We ran optB88-vdW//r²SCAN+rVV10 on the reaction WF6 → WF5* + F* at a full inhibitor layer of bis(dimethylamino)dimethylsilane (bound by SiMe2(NMe2)2 → SiC4H12N* + C2H6N*; 1.3 per nm²), less one molecule per cell, on bare (110) face of tungsten (surface cell area 1.48 nm²) (remark: not checked against measurements; other bonds change too) and found that its reaction energy from the separated reactants to the adsorbed products is -4.03 eV.

When the reaction MoH(C5H5)2* + H2 → MoH2(C5H5)* + CpH on amorphous TiO2 with 4.1 OH per nm² after the reaction O-H* + MoCp2H2 → O-MoH(C5H5)2* + H2 (surface cell area 1.46 nm²) is calculated with r²SCAN+rVV10 (remark: not checked against measurements; a lower path may exist; one patch of a glass that a learned potential made; the adsorbed and transition states count from slightly different forms of the surface; the reference surface relaxed to a lower form; the surface rearranged as it relaxed), the activation energy from the adsorbed state is 1.65 eV.